O-vacancy defect near the interface of an amorphous SiO2 film on amorphous InGaZnO4 (model #2), at a depth of 0.4 Å in amorphous SiO2 from interface 1 by TASK (remark: one site in one model; one charge is only metastable; the same calculation in HSE06 missed its lab check) → (-1/-2) charge transition level above the a-InGaZnO4 VBM 2.72 eV
W substituting for Ga near the a-Al2O3/a-InGaZnO4 interface, within a-InGaZnO4, 0.6 Å beyond interface 2, first shell of 5 O by HISS (remark: one site in one model; the glass itself may hold the carrier; not converged with the cell's size; an unsure charge correction) → (+3/+2) charge transition level above the a-InGaZnO4 VBM 3.35 eV
near-interfacial O_i defect in an a-HfO2/a-InGaZnO4 stack, interface 1, 0.7 Å into a-InGaZnO4, charge +1: bonded to 1 In + 1 O, charge -2: bonded to 1 Ga + 1 In + 1 Zn by TASK (remark: one site in one model; the glass itself may hold the carrier; the same calculation in HSE06 missed its lab check) → (+1/0) charge transition level above the a-InGaZnO4 VBM 0.52 eV